DFT results

According to r²SCAN+rVV10, Ta2LuYS8 (P2/m) ((2+2) SL) (remark: doubtful: it includes the strain energy of another functional's geometry) has an enthalpy of formation of -1.61 eV/atom.
At the LDA level, FeCoNi2 (P4/mmm) (remark: doubtful: it includes the strain energy of another functional's geometry) shows an enthalpy of formation of -0.02 eV/atom.
According to GGA-PBEsol, ZnEuSi (P63/mmc) has an enthalpy of formation of -0.57 eV/atom.
According to MACE-MPA-0 (machine-learned potential), Ba2H2O2BrCl (P3m1) ((1+1) SL) has an enthalpy of formation of -2.22 eV/atom.
According to BLYP+D3, SnBa6GeO2 (P4/mmm) ((1+1) SL) (remark: doubtful: it includes the strain energy of another functional's geometry) has an enthalpy of formation of -1.65 eV/atom.
According to TM, Rh3Ir3Hf4 (Cmmm) ((1+1) SL) (remark: doubtful: it includes the strain energy of another functional's geometry) has an enthalpy of formation of -0.72 eV/atom.
At the LDA level, Co4FeW (F-43m) (remark: doubtful: it includes the strain energy of another functional's geometry) shows an enthalpy of formation of 0.00 eV/atom.
According to WC, GaPtLaN (P4/nmm) (remark: doubtful: it includes the strain energy of another functional's geometry) has an enthalpy of formation of -1.01 eV/atom.
At the PET-MAD-S 1.6 (machine-learned potential) level, Al2PtIr (P-3m1) ((3+3) SL) shows an enthalpy of formation of -1.00 eV/atom.
According to r²SCAN, TaNi4Zn (F-43m) has an enthalpy of formation of -0.21 eV/atom.
At the vdW-DF2 level, TiHfTe4 (C2/m) (remark: doubtful: it includes the strain energy of another functional's geometry) shows an enthalpy of formation of -0.68 eV/atom.
At the GGA-PBEsol level, CdZnK2F6 (P4/mmm) ((2+2) SL) shows an enthalpy of formation of -2.46 eV/atom.